Compound & Symmetry & Functional & Volume [Å³/atom] \\
\hline
GeSiS & #15 & r2SCAN+rVV10 & 22.4 \\